Computed values

Zr6NbIr5 (Cmmm) by r²SCAN => maximum ρλ over the transport axes 16.4 ×10⁻¹⁶ Ω m²